Calculated properties

crystal & symmetry & case & theory & volume per atom [A^3/atom] \\
\hline
Al6PAs2Sb3 & P3m1 & +1.5% biaxial strain in the (0001) plane & DFT-PBEsol & 26 \\
Mg2SiSeS3 & P1, #1 & - & DFT-PBEsol & 23 \\